Formula	Symmetry	Case	Method	Shear component of the Cauchy stress at an imposed shear strain of 21% [GPa]	Shear component of the Cauchy stress at an imposed shear strain of 24.5% [GPa]	Shear component of the Cauchy stress at an imposed shear strain of 28% [GPa]	Shear component of the Cauchy stress at an imposed shear strain of 31.5% [GPa]	Shear component of the Cauchy stress at an imposed shear strain of 33.2% [GPa]	Shear component of the Cauchy stress at an imposed shear strain of 35% [GPa]
gallium(III) nitride	P6_3mc, hexagonal	wurtzite phase, under pure shear stress on the (10-11) plane in the [-12-10] direction	r²SCAN	19.8	21.9	23.5	24.1	23.9	22.7